Simulation summary

Calculations on ScGeTe [No. 129] with PET-OMat-S (machine-learned potential) yield an elastic constant C44 of 44.93 GPa, a Poisson's ratio (Hill average) of 0.206, a longitudinal speed of sound in a polycrystal of 4.537 km/s, a transverse speed of sound in a polycrystal of 2.762 km/s and an elastic Debye temperature of 323.3 K.
Calculations on ZrNbN$_2$ [No. 186] with PET-OMAD-S (machine-learned potential) yield an elastic constant C44 of 167.8 GPa and a Poisson's ratio (Hill average) of 0.289.
Calculations on ZrW2 [P63/mmc] with EAM (force field) yield an elastic constant C44 of 92.16 GPa, a Poisson's ratio (Hill average) of 0.308, a longitudinal speed of sound in a polycrystal of 5.030 km/s, a transverse speed of sound in a polycrystal of 2.650 km/s and an elastic Debye temperature of 333.5 K.
Calculations on Pt$_2$Pd$_3$Cu [No. 123] with EAM (force field) yield an elastic constant C44 of 84.58 GPa, a Poisson's ratio (Hill average) of 0.364, a longitudinal speed of sound in a polycrystal of 4.322 km/s, a transverse speed of sound in a polycrystal of 2.000 km/s and an elastic Debye temperature of 276.4 K.